With HSEsol, we obtain for monoclinic GaCrO3 in C2/m, no. 12 a volume of 10 Å³ per atom.
With r2SCAN, we obtain for hexagonal LaAu2Zn3 in P6/mmm, no. 191 a volume of 19 Å³ per atom.